PET-OMat-S (machine-learned potential) predicts that RuIrGa2 (space group P4/mmm) has a shear modulus (Hill average) of 86.98 GPa, a Young's modulus (Hill average) of 228.7 GPa, an elastic constant C11 of 338.5 GPa, an elastic constant C12 of 141.2 GPa, an elastic constant C13 of 140.3 GPa and an elastic constant C33 of 333.1 GPa.
HSE06@PBE gives NaBiO2 (space group C2/c) (+1.5% strain along [001], no Poisson relaxation) a calculated band gap of 2.0 eV.
MACE-MPA-0 (machine-learned potential) predicts that TiAlO3 (space group R3c) has a shear modulus (Hill average) of 81.20 GPa, a Young's modulus (Hill average) of 214.2 GPa, an elastic constant C11 of 355.0 GPa, an elastic constant C12 of 187.1 GPa, an elastic constant C13 of 118.8 GPa and an elastic constant C33 of 261.1 GPa.
GGA-PBEsol gives Au4PF (space group P-43m) an energy of formation of 0.0 eV/atom.